Computed values

near-interfacial V_O in an amorphous HfO$_{2}$/Al$_{2}$O$_{3}$ bilayer, both layers amorphous, layer: amorphous HfO$_{2}$, distance from interface 1: 3.0 Å, bonded atoms: 3 Hf / HISS (remark: one site in one model; shallow levels aren't counted; a lower structure may be missing) / equilibrium charge state for E$_{F}$ = E$_{VBM}$ of a-HfO$_{2}$ 2 e / stable charge state with the Fermi level at the conduction band minimum of a-HfO$_{2}$ 0.00 e
O vacancy with Mg in place of Hf beside it near the interface of amorphous HfO2 on amorphous SiO2, distance from interface 1 into the amorphous HfO$_{2}$: 1.2 Å / HSE06 (remark: one site in one model; shallow levels aren't counted; a nearby site is lower; a lower state of another sort isn't counted) / equilibrium charge state for E$_{F}$ = E$_{VBM}$ of a-HfO$_{2}$ 0.00 e / stable charge state with the Fermi level at the conduction band minimum of a-HfO$_{2}$ -2 e